| crystal | space group | functional | remark | bulk elastic modulus [GPa] | measured |
|---|---|---|---|---|---|
| NiAuSn8 | C222 | SevenNet-0 (machine-learned potential) | - | 52 | - |
| GaIn2O6Sc | #146 | MACE-MPA-0 (machine-learned potential) | - | 164 | - |
| Cs4Br3Cl | Im-3m | PET-OMat-S (machine-learned potential) | - | 13 | - |
| cubic BaSnO3 | Pm-3m | DFT-PBEsol | - | 150 | bulk modulus = 146 GPa (cubic, ceramic) |
| K4Na2Al2AsP3 | Cm | DFT-PBE | - | 24 | - |
| Cd2HgSeTe2 | #156 | Stillinger-Weber (force field) | - | 45 | - |
| WGeSi | Amm2 | MACE-MPA-0 (machine-learned potential) | - | 231 | - |
| Cd2Cl6Mg | #162 | SevenNet-0+D3(BJ) (machine-learned potential) | - | 19 | - |
| InGaAlAs3 | Imm2 | MACE-MPA-0 (machine-learned potential) | - | 62 | - |
| As3Ga4In2P3 | #1 | PET-OMat-S (machine-learned potential) | - | 61 | - |
| Na3S2SbSe2 | #42 | DFT-PBE | - | 17 | - |
| Ga2InSb3 | #8 | DFT-PBE | doubtful: it relaxed to a cell whose proportions differ from the given one's by over 8% | 42 | - |
| Al2O5Sn | #63 | MACE-MPA-0 (machine-learned potential) | - | 174 | - |
| Pd2GeSi | Pmn21 | MACE-MPA-0 (machine-learned potential) | - | 124 | - |
| TiAg3 | Imm2 | EAM (force field) | - | 110 | - |
| BiKO3 | #148 | PBEsol+D3 | - | 58 | - |
| Al4As3P | P-43m | GFN1-xTB (tight binding) | - | 68 | - |
| 3C-CSi | - | DFT-PBEsol | - | 223 | bulk modulus = 220 GPa (β) |
| AgAlF6KRb | #216 | PET-MAD-S 1.6 (machine-learned potential) | - | 57 | - |
| AlAs2Ga2P | #44 | DFT-PBEsol | - | 76 | - |
| B3FeNi2 | #12 | PET-OMat-S (machine-learned potential) | - | 265 | - |
| ordered SiSe1.5S0.5 | #5 | SevenNet-l3i5+D3(BJ) (machine-learned potential) | - | 26 | - |
| ordered NiGe0.5Si0.5 | #26 | MACE-MPA-0 (machine-learned potential) | - | 148 | - |
| PtSi2Ti | #31 | PET-MAD-S 1.6 (machine-learned potential) | - | 158 | - |